DFT results

According to r2SCAN meta-GGA, CaLa3Zn3 (Cmmm) has a N(EF) of 0.74 per eV per atom.
At the r2SCAN meta-GGA level, WPtAu (P4/nmm) shows a N(EF) of 0.41 per eV per atom.
According to r2SCAN meta-GGA, W2Mn5SiB2 (P4/mbm) has a N(EF) of 0.50 per eV per atom.
At the r2SCAN meta-GGA level, Ca8Rh2In (C2) shows a N(EF) of 0.66 per eV per atom.
According to r2SCAN meta-GGA, YPd3AuB (P6/mmm) has a N(EF) of 0.37 per eV per atom.
According to r2SCAN meta-GGA, Ta5Ru (P4/mmm) has a N(EF) of 0.72 per eV per atom.
According to r2SCAN meta-GGA, La2Pt3AuSi4 (P-4m2) has a N(EF) of 0.42 per eV per atom.
At the r2SCAN meta-GGA level, Sr2Cu6As3 (P-62m) shows a N(EF) of 0.24 per eV per atom.